{"compound": "Sm3SbO7", "space_group": "Cmcm", "system": "(011)-oriented surface", "method": "DFT-r2SCAN", "surface formation energy [J/m^2]": 1.04}
{"compound": "La27Pt17Sn", "space_group": "P1", "system": "(101)-oriented surface", "method": "DFT-r2SCAN", "surface formation energy [J/m^2]": 0.82}
{"compound": "PaSc3Ru3", "space_group": "R3m", "system": "(01-12)-oriented surface", "method": "DFT-r2SCAN", "surface formation energy [J/m^2]": 1.57}
{"compound": "CaPd2Cu", "space_group": "I4/mmm", "system": "(116)-oriented surface", "method": "DFT-r2SCAN", "surface formation energy [J/m^2]": 0.90}
{"compound": "YNi2Si", "space_group": "Pnma", "system": "(211)-oriented surface, spin polarisation off", "method": "DFT-PBEsol", "surface formation energy [J/m^2]": 1.73}
{"compound": "NbSi15B8P8", "space_group": "C2", "system": "(22-1)-oriented surface", "method": "DFT-r2SCAN", "remark": "may be polar", "surface formation energy [J/m^2]": 1.71}
{"compound": "K2PbIn2O6", "space_group": "C2/m", "system": "(10-1) surface", "method": "DFT-r2SCAN", "surface formation energy [J/m^2]": 0.62}
{"compound": "K2Hg3Ge2Se8", "space_group": "Aea2", "system": "(101)-oriented surface", "method": "r2SCAN+rVV10", "surface formation energy [J/m^2]": 0.39}